DFT results

Task: estimate the r2SCAN+D4 result for Ti3C2Bi2 [R-3m].
Answer: magnetization M 0.00 Bohr magnetons per atom

Q: What does r2SCAN give for Ba2Zr6N9 [P-31m, #162]?
A: The magnetization M is 0.00 Bohr magnetons per atom.